First-principles data

| formula | symmetry | method | remark | net spin moment [μB/atom] |
|---|---|---|---|---|
| NaBaBO3 | C2/m | rev-vdW-DF2 | - | 0.00 |
| LiSmSn | #186 | DFT-r2SCAN | 4f moments left out | 0.00 |